Computed values

At the PET-MAD-S 1.6 (machine-learned potential) level, CsCl-type NiAl (biaxially strained by +1.6% in the (110) plane, cell otherwise fixed) shows an energy relative to the unstrained structure of 6.290 meV per atom and a mean biaxial stress (tension positive) of 5.162 GPa.
At the PET-MAD-S 1.6+D3(BJ) (machine-learned potential) level, YInN2 (space group P4/nmm) (-0.8% uniaxial strain along [110]) shows an energy relative to the unstrained structure of 0.647 meV per atom and a uniaxial normal stress (compression negative) of -1.974 GPa.
At the CHGNet 0.3.0 (machine-learned potential) level, Ti3NbN4 (space group I4/mmm) (-0.5% biaxial strain in the (110) plane) shows an energy relative to the unstrained structure of 0.352 meV per atom and a mean biaxial stress (tension positive) of -1.122 GPa.
At the PBE+D3(BJ) level, W3S5Se (space group Cm, no. 8) (biaxially strained by +3% in the (001) plane) shows an energy relative to the unstrained structure of 27.00 meV per atom and a mean biaxial stress (tension positive) of 7.740 GPa.
At the DFT (PBE) level, orthorhombic BaI2 (space group Pnma) (+4.5% biaxial strain in the (001) plane, other dimensions held) shows an energy relative to the unstrained structure of 16.76 meV per atom and a mean biaxial stress (tension positive) of 1.210 GPa.
At the DFT (PBE) level, C15 MgZn2 (biaxially strained by -3% in the (001) plane) (remark: doubtful) shows an energy relative to the unstrained structure of 15.24 meV per atom.
At the SevenNet-l3i5 (machine-learned potential) level, the titanium nickel silicide Ti7NiSi8 (space group Pm, no. 6) (biaxially strained by +1.2% in the (001) plane) shows an energy relative to the unstrained structure of 3.199 meV per atom and a mean biaxial stress (tension positive) of 2.869 GPa.
At the r2SCAN meta-GGA level, Nb3AsP2 (space group Cm, no. 8) (biaxially strained by -1% in the (010) plane) shows an energy relative to the unstrained structure of 3.142 meV per atom and a mean biaxial stress (tension positive) of -2.930 GPa.
At the PET-OMAD-S (machine-learned potential) level, the scandium indium aluminum oxide ScInAl2O6 (space group R3, no. 146) (biaxially strained by -1% in the (0001) plane) shows an energy relative to the unstrained structure of 2.899 meV per atom and a mean biaxial stress (tension positive) of -4.685 GPa.
At the DFT (PBEsol) level, the yttrium scandium gallium nitride YSc4GaN6 (space group Cmmm, no. 65) (biaxially strained by -1.6% in the (010) plane) shows an energy relative to the unstrained structure of 7.983 meV per atom and a mean biaxial stress (tension positive) of -7.218 GPa.
According to DFT (PBE), cubic perovskite KZnF3 (space group Pm-3m, no. 221) (-0.8% axial strain in the [001] direction) has an energy relative to the unstrained structure of 0.239 meV per atom and a uniaxial normal stress (compression negative) of -0.732 GPa.
At the PET-OMat-S (machine-learned potential) level, the zirconium iron telluride Zr6FeTe2 (space group P-62m, no. 189) (biaxially strained by -3% in the (0001) plane) shows an energy relative to the unstrained structure of 14.90 meV per atom and a mean biaxial stress (tension positive) of -4.098 GPa.